Simulation summary

Task: estimate the HSEsol result for YAgSe2 in I41/amd.
Answer: calculated lowest direct bandgap 2.87 eV, D_calc 6.24 g/cm^3 and signed distance to the hull of all other phases (positive above) 51 meV per atom
When YAgSe2 (orthorhombic, AgErSe2 type, P212121) is measured, the density is 5.79 g/cm³ (X-ray density).

Q: What does DFT-r2SCAN give for Mn2N in P4/mmm?
A: The largest atomic magnetic moment is 3.30 Bohr magnetons, the spontaneous magnetization is 0.00 T, the modulus of the electron spin polarization P(EF) is 2 % and the magnetic energy difference ΔE = E_other − EFM (lowest-energy other order) is -143 meV per magnetic atom.
When Mn2N (orthorhombic, Pbcn) is measured, the ordered moment is 1.6 μB (for Mn, 120 K).

Q: What does DFT-r2SCAN give for CeCo2Ni2Si in Amm2?
A: The heat of formation is -0.33 eV atom⁻¹.

Q: What does r2SCAN0 give for YP3O9 in Cc?
A: The magnetization M is 0.00 μ_B/atom.

Task: estimate the DFT-HSE06 result for NbI4 in Cc.
Answer: calculated lowest direct bandgap 0.95 eV

Task: estimate the DFT-HSE06 result for KNaTiO3 in C2/c.
Answer: calculated band gap Eg 5.49 eV

Q: What does HSEsol give for KNaS in P-43m?
A: The volume per atom is 27.5 Å³ per atom.

Task: estimate the r2SCAN+U result for Mn7V2O10 in P-1 (remark: the magnetic order is undecided).
Answer: largest atomic magnetic moment 4.23 Bohr magnetons and spontaneous magnetization 0.28 T

Task: estimate the DFT-PBE result for Fe2CoB in Pnma.
Answer: largest atomic magnetic moment 1.98 Bohr magnetons, spontaneous magnetization 1.56 T, modulus of the electron spin polarization P(EF) 41 % and magnetic energy difference ΔE = E_other − EFM (lowest-energy other order) 75 meV per magnetic atom

Task: estimate the r2SCAN+rVV10 result for LaY3P4 in C2/m.
Answer: heat of formation -1.85 eV atom⁻¹

Q: What does DFT-PBE give for FePd3 in P63/mmc?
A: The D_calc is 10.59 g/cm^3, the signed distance to the hull of all other phases (positive above) is -34 meV per atom, the cohesive energy Ec is 4.11 eV atom⁻¹ and the total DOS at the Fermi energy is 0.54 per eV per atom.

Q: What does G0W0@r2SCAN, before the exciton give for johachidolite CaAlB3O7?
A: The one-shot GW bandgap before subtracting the exciton binding energy is 8.80 eV.

Task: estimate the a study of an altermagnet's splitting in HSE06 (with r2SCAN's k-mesh correction) result for NaMnF3 in Imma.
Answer: mean altermagnetic spin-splitting energy calculated with the HSE06 hybrid functional 0.003 eV

Q: What does DFT-r2SCAN give for Ta2VC2 in R-3m?
A: The heat of formation is -0.62 eV atom⁻¹.

Q: What does DFT-PBE give for HfBr4 in P2/c (spin-unpolarized)?
A: The heat of formation is -1.42 eV atom⁻¹.
In the lab, HfBr4 (cubic, Pa-3) shows a formation enthalpy of -766.1 kJ/mol (298 K).

Q: What does DFT-r2SCAN give for LaZnSi in P-6m2?
A: The volume per atom is 22.6 Å³ per atom.